Calculated properties

1. Mn at the (10-13)[1-210] symmetric tilt grain boundary in hcp Ru, substitutional at Ru site, 2.25 solute atoms/nm²: DFT-r2SCAN shortest manganese-ruthenium distance 2.50 angstrom, net Bader charge of the Mn solute atom 0.70 e, additional expansion perpendicular to the boundary plane vs. the clean boundary -0.01 angstrom, local magnetic moment on the Mn solute 3.21 μ_B
2. Σ3 (111) symmetric tilt grain boundary about the [1-10] axis in CsCl-type RuAl, with Mn substituting for Ru, GB solute coverage = 3.24 atoms nm⁻²: DFT-r2SCAN shortest manganese-ruthenium distance 2.32 angstrom, shortest manganese-aluminum distance 2.56 angstrom, net Bader charge of the Mn solute atom 0.00 e, additional expansion perpendicular to the boundary plane vs. the clean boundary -0.01 angstrom, local magnetic moment on the Mn solute 3.14 μ_B